Ca2Au2Zn (P4/mbm), (100) surface, 11.0 Å film by PBEsol+D3 (remark: doubtful) => average DOS within approximately ±0.2 eV of the Fermi level 0.450 states/eV per atom
URhIn (P-62m) by DFT-PBEsol => average DOS within approximately ±0.2 eV of the Fermi level 1.988 states/eV per atom, spin polarisation near the Fermi level 57.83 %, largest single-site spin moment (m_max) 1.710 μB
monoclinic HfTaSe2Te2 (Cm), sheet, 3 ML by r²SCAN+D3(BJ) => average DOS within approximately ±0.2 eV of the Fermi level 0.452 states/eV per atom
hexagonal MnFeAs (P-62m) by r²SCAN+rVV10 => average DOS within approximately ±0.2 eV of the Fermi level 0.368 states/eV per atom, spin polarisation near the Fermi level 39.56 %, largest single-site spin moment (m_max) 3.503 μB [experiment: MnFeAs (Cu2Sb type, P4/nmm): ordered moment = 3.6 μB (for Mn, M(II) site, mainly Mn)]
WPtCu (P4/nmm), (100) surface, 4.1 Å film by DFT-HSE06 => average DOS within approximately ±0.2 eV of the Fermi level 0.440 states/eV per atom
YAgAl (P-6m2), (11-20) surface, 11.4 Å film by DFT-HSE06 (remark: doubtful: the cells may differ in a second way, such as a distortion that only some of them made, so their differences needn't come from the stated change) => average DOS within approximately ±0.2 eV of the Fermi level 0.510 states/eV per atom
TiAg2Al, (110) film, thickness ≈ 8 Å, W substituted for the outermost Ti by WC (remark: doubtful) => average DOS within approximately ±0.2 eV of the Fermi level 0.818 states/eV per atom
(11-20) rhombohedral TiMoC surface (R3m), d_slab = 9.1 Å by DFT-r2SCAN (remark: doubtful: the cells may differ in a second way, such as a distortion that only some of them made, so their differences needn't come from the stated change) => average DOS within approximately ±0.2 eV of the Fermi level 0.703 states/eV per atom
Sr3Cu2Ge3 (Cmcm), (110) surface, 7.9 Å film by r²SCAN+rVV10 => average DOS within approximately ±0.2 eV of the Fermi level 0.734 states/eV per atom
TiNb, (110) film, thickness ≈ 10 Å, Ta substituted for the outermost Nb by DFT (LDA) => average DOS within approximately ±0.2 eV of the Fermi level 1.752 states/eV per atom
(11-20) trigonal Mo3MnAl2C2 surface (P3m1), d_slab = 4.4 Å by DFT-r2SCAN => average DOS within approximately ±0.2 eV of the Fermi level 0.494 states/eV per atom, spin polarisation near the Fermi level 1.80 %, largest single-site spin moment (m_max) 3.480 μB
(110) monoclinic Ti6C3O2 surface (C2/m), d_slab = 13.0 Å by DFT-r2SCAN => average DOS within approximately ±0.2 eV of the Fermi level 0.433 states/eV per atom
Zr6GaBi2 (P-62m), (10-10) surface, 19.9 Å film by DFT (LDA) => average DOS within approximately ±0.2 eV of the Fermi level 0.763 states/eV per atom
YVGe (P4/nmm), (100) surface, 9.6 Å film by r²SCAN+D3(BJ) (remark: doubtful) => average DOS within approximately ±0.2 eV of the Fermi level 0.684 states/eV per atom, spin polarisation near the Fermi level -7.59 %, largest single-site spin moment (m_max) 2.021 μB
Ag2Cu7 (I4/mmm), (110) surface, 3.9 Å film by DFT (LDA) (remark: doubtful) => average DOS within approximately ±0.2 eV of the Fermi level 0.314 states/eV per atom
(110) tetragonal RuIr3 surface (P4/mmm), d_slab = 7.6 Å by r²SCAN+SOC => average DOS within approximately ±0.2 eV of the Fermi level 1.299 states/eV per atom